Computed values

Crystal; Case; Method; Remark; Isotropic ¹H hyperfine coupling [MHz]; Principal ¹H hyperfine value (smallest in size) [MHz]; Principal ¹H hyperfine value (middle in size) [MHz]; Principal ¹H hyperfine value (largest in size) [MHz]
low-density amorphous InGaZnO4 (5.24 g/cm³); "H atom (neighbours Ga at 1.57 Å (which has 3 O); nearest O at 2.75 and 2.81 Å) at an O vacancy holding one H (charge 0; as H on metal; the missing O was bonded to 2 Ga and 2 Zn; nearest metals Ga at 1.7 Å, Zn at 2.5 Å, Ga at 2.9 Å, In at 3.3 Å and Zn at 3.5 Å)"; LAK on r2SCAN geometries; "not checked against measurements; a learned potential made the glass; this form is never the stable one in HSE06"; 18.3; 15.6; 15.9; 23.4